First-principles data

Mo3Cu2Al [P4/mmm] | PBEsol | lowest zone-center optical phonon frequency (negative if imaginary): 91.35 1/cm | 300 K lattice-scattering resistivity in the basal plane: 14.16 uOhm cm | phonon-limited electrical resistivity ρc at 300 K: 54.82 uOhm cm | dimensionless electron–phonon coupling λel-ph: 0.493 | electron MFP at 300 K: 6.351 nm
Nb6RhNi [Pm-3] | HSE06 | lowest zone-center optical phonon frequency (negative if imaginary): 101.7 1/cm